DFT results

formula  symmetry  system  functional  remark  result
TiMnO4  I-4m2  (100) surface, 3.7 Å film  r²SCAN  -  VBM depth below vacuum 7.0 eV
tetragonal scheelite BiVO4  I41/a  -  B3PW91  -  computed widest gap in the density of states around EF 3.755 eV; computed HOMO-LUMO energy gap ΔEHL 3.755 eV
TiNb intermetallic  P4/nmm, tetragonal  (100) facet, slab thickness = 13.0 Å  PBEsol  -  surface energy σ 2.2 J/m^2
AsS2  P21, monoclinic  germanium on the sulfur site (site 1 of 8), 1-in-16 replacement  rVV10  -  computed widest gap in the density of states around EF 0.502 eV; computed HOMO-LUMO energy gap ΔEHL 0.502 eV
SrFeO6I(11-20) slab  P312, trigonal  slab thickness = 10.4 Å  HSE06  not the ground state  electron affinity 4.9 eV
silver aluminum sulfide AgAlS2  Pna21, orthorhombic  (100) facet, slab thickness = 16.4 Å  PBEsol  -  electron affinity 4.3 eV
Li2PbGeSe4  I-42m, tetragonal  neutral lead antisite on the selenium site, supercell of 32 atoms  HSE06  -  computed widest gap in the density of states around EF 0.652 eV; computed HOMO-LUMO energy gap ΔEHL 0.652 eV
KGeO6I(11-20) slab  P312, trigonal  slab thickness = 7.6 Å  HSE06  -  computed Eg^dir 2.792 eV
HfTi2Zn3 intermetallic  P4/mmm, tetragonal  -  HSE12  -  computed Eg 0.0 eV
lanthanum titanium rhodium silicide La2TiRh4Si3  C222, orthorhombic  zinc on the silicon site (4-fold site), 1-in-9 replacement  rev-vdW-DF2  -  electronic density of states near the Fermi level (within about 0.4 eV) 0.702 states/eV per atom
rubidium scandium sulfide RbScS2  R-3m, rhombohedral  (11-20) facet, slab thickness = 11.4 Å  HSE06  -  ⟨dNN⟩ 2.694 Å; slab thickness between the outermost nuclei 10.71 Å; shortest interatomic distance d_min 2.430 Å
AuCu2SiS4  I-42m, tetragonal  -  r²SCAN  -  heat of formation -0.4 eV per atom
lanthanum yttrium tin nitride La2YSnN  P2/m, monoclinic  -  mBEEF  -  electronic density of states near the Fermi level (within about 0.4 eV) 0.733 states/eV per atom
Ag2GeTe3  Cm, monoclinic  neutral silver interstitial, supercell of 30 atoms  HSE06  -  electronic density of states near the Fermi level (within about 0.4 eV) 0.167 states/eV per atom
B2 TmAu  -  -  PBEsol+SOC  -  electronic density of states near the Fermi level (within about 0.2 eV) 4.596 states/eV per atom; maximum spin magnetic moment on a single atom 1.168 μ_B; largest single-atom μ_orb (magnitude) 2.256 μ_B
SrPdSb  P-6m2  -  PBEsol  -  volume 26 A^3/atom